{"compound": "gas-phase ligand-exchange reaction IrH(CO)4 + Zn(C2H5)2 → Ir(C2H5)(CO)4 + ZnH(C2H5)", "method": "ωB97M-V on a saddle from the learned potential OrbMol-v2", "remark": "not checked against measurements; DFT didn't confirm this saddle", "transition-state electronic energy relative to the separated reactants (singlet path) [kJ/mol]": 243.6}
{"compound": "the gas-phase ligand exchange WO2Cl2 + Al(C2H5)3 → WO2(C2H5)Cl + Al(C2H5)2Cl", "method": "ωB97M-V on a saddle from the learned potential OrbMol-v2", "remark": "not checked against measurements; DFT didn't confirm this saddle", "transition-state electronic energy relative to the separated reactants (singlet path) [kJ/mol]": -55.8}
{"compound": "gas-phase oxidative addition NbHCp2 + SiH2Cl2 → NbH(SiH2Cl)Cp2Cl", "method": "PBE0-D3(BJ) on a saddle from the learned potential OrbMol-v2", "remark": "not checked against measurements; DFT didn't confirm this saddle", "transition-state electronic energy relative to the separated reactants (triplet path) [kJ/mol]": 119.7}